conversion of adsorbed MoO2Cl2 and adsorbed aluminum into adsorbed MoO2Cl and adsorbed AlCl on Mo(111); RPBE//rev-vdW-DF2; transition-state energy relative to the separately adsorbed reactants 0.47 eV
alpha-quartz silicon(IV) oxide, defect pair of carbon at the silicon position and magnesium at the silicon position (C_Si–Mg_Si), charge -2, C1 symmetry, local vibrational mode: the highest of 4, mainly a stretch of O-C; RPBE at r2SCAN's lattice (remark: its lab check passed, but had no case like this); harmonic frequency ω 1375 cm-1
a-InGaZnO4 (cooling rate 3 K/ps), O atom (neighbours Ga at 1.82 Å (which has 4 O), Zn at 2.04 Å (4 O), In at 2.14 Å (6 O), Zn at 2.24 Å (4 O)), quenched, defect-free, sample ID 3, 1 eV broadening applied, energy calibrant: measured ZnO peak; LAK with a full core hole on r2SCAN geometries (remark: not checked against measurements; a learned potential made the glass); maximum cross-section σ_max of the 1st of 2 O K-edge absorption peaks 1.34 Mb; O K-edge XAS peak cross-section (peak 2 of 2) 0.51 Mb
corundum (aluminum(III) oxide), niobium at the aluminum position (Nb_Al), most stable geometry for each charge state; r²SCAN (remark: not checked against measurements); (+1/0) charge transition level above the VBM 3.99 eV; pressure coefficient of the (+1/0) charge transition level with respect to the valence band edge 7 meV/GPa; linear pressure coefficient of E_CBM − ε(+1/0) 43 meV/GPa
diamond cubic elemental silicon, defect pair of indium at a substitutional site and indium at a substitutional site (In_Si–In_Si), charge -1, spin 1/2, about D3d symmetry, nucleus: Si with 3 Si at 2.33 to 2.34 Å and 1 In at 2.51 Å, 2.51 Å from the atom with the most spin, mean of 6 alike; PBEsol on HSE06 geometries (remark: the isotropic part lacks core polarization); isotropic hyperfine constant a(²⁹Si) -1.09 MHz; b(²⁹Si) (A∥ = a + 2b) -2.99 MHz
gaseous Zn(tBu)2, name: bis(tert-butyl)zinc; PBE0-D3(BJ)//ωB97X-D3(BJ); IP_vert 7.55 eV
wurtzite-type Al0.67Sc0.33N with magnesium substituted on 4.17% and titanium on 4.17% of the cation sites, fully relaxed Al28Sc16Ti2Mg2N48 supercell, one special quasi-random structure; HSE; open-circuit LA velocity along c, v_L^D 8.54 km/s
stepped 4H-SiC(0001) surface with bilayer steps, H-terminated except at the reaction site, reaction SiH4(g) → SiH3* + H* (dissociative adsorption) at two neighbouring atoms of a step's edge (bare C and bare C), 2.62 nm² supercell; transition-state theory on rev-vdW-DF2//r2SCAN+rVV10 (remark: r2SCAN+rVV10 missed its lab check on barriers; a spin crossing wasn't calculated; its electronic state is in doubt); log10 of the reaction rate per free site in s⁻¹ from the gas at 1 Torr and 1100 °C 4.5; log10 of the reaction rate per free site in s⁻¹ from the gas at 1 Torr and 1350 °C 4.6
clean TiN(100) surface, reaction NMe3 → C3H8N* + H* (by C-H scission, on the surface's metal atoms; NMe3 = trimethylamine), surface cell area 1.16 nm²; rev-vdW-DF2//r2SCAN+rVV10 (remark: not checked against measurements); reaction energy with the products still adsorbed, referenced to the separated reactants -0.03 eV
CoSi2(111) (bare, Si-Co-Si termination), surface Si atom (bonded to H, 3 Co and 3 Si; level with the adsorbate-free surface's top heavy atom) beside reacted AlHMe2 (split into CH3Al (on Co and Si), H (on Co and Si) and CH3 (on Si)), surface coverage 0.91 nm⁻²; r2SCAN ΔSCF on r2SCAN+rVV10 geometries (remark: its lab check passed, but had no case like this; other products may be lower); BE(Si 2p3/2) relative to the Fermi edge with single-line experimental calibration 98.96 eV; Si 2p3/2 core-level shift with respect to the substrate line -0.43 eV; initial-state term of ΔE_B(Si 2p3/2) relative to the substrate line -0.22 eV; Si 2p3/2 core-level shift from the substrate line (final-state part only) -0.21 eV
Ru(dmbd)(CO)3 adsorbed on Ru(0001) precovered with 5.0 O per nm², 1.59 nm² cell, dmbd: 2,3-dimethylbutadiene; RPBE//rev-vdW-DF2 (remark: the same calculation in rev-vdW-DF2 missed its lab check on clean surfaces); adsorption energy ΔE_ads (exothermic negative) -0.23 eV
the gas-phase dissociative ionization e⁻ + GeHEt3 → GeEt3⁺ + H + 2 e⁻; ωB97M-V//ωB97X-D3(BJ) (remark: not checked against measurements); thermodynamic threshold (T = 0 K) 9.62 eV
HfO2 (space group Pca21), interstitial Ti, in the growth that favours it most, with chemical potentials relative to the elements of -0.22 eV for Ti; r2SCAN with HSE06 band edges (remark: a lower state may be missing; not checked against measurements); formation energy at the VBM for charge state +3 -7.10 eV; formation energy at the VBM for charge state +2 -3.82 eV; formation energy at the VBM for charge state +1 0.40 eV; formation energy at the VBM for charge state 0 4.82 eV; formation energy at the VBM for charge state -1 10.34 eV; formation energy at the VBM for charge state -2 15.59 eV
amorphous phase of In-Ga-Zn-O with 5:1:3 cation stoichiometry, O atom (bonded to 2 In, 1 Ga and 1 Zn; 3.98 Å from the defect) at interstitial H (charge -1; as a hydroxyl; nearest metals Zn at 2.3 Å, Zn at 2.6 Å, Zn at 2.6 Å, In at 2.7 Å and Ga at 3.0 Å); r²SCAN (remark: such values missed their lab check; a learned potential made the glass; it may ionize in a larger cell; metals trap two of the electrons, and in HSE06 such forms are almost never as stable as charge +1; the sign means little, as η is near 1); NQCC C_Q for ¹⁷O -2.23 MHz; η_Q 0.99